We ran hybrid DFT (HSE06) on rhombohedral SnGeSeTe (space group R3m, rhombohedral) and found that its theoretical band gap is 0.7 eV.

When hexagonal intermetallic ThAl2 (space group P6/mmm, hexagonal) is calculated with DFT (r2SCAN), the theoretical band gap is 0.0 eV.

We ran hybrid DFT (HSE06) on an orthorhombic ordered Ge0.5Si0.5O2(010) slab (space group P21212, orthorhombic) (9.4 Å thick) and found that its theoretical band gap is 4.9 eV.

We ran HSE06@PBE on orthorhombic MgSiSb2 (space group Pna21, orthorhombic) and found that its theoretical band gap is 1.2 eV.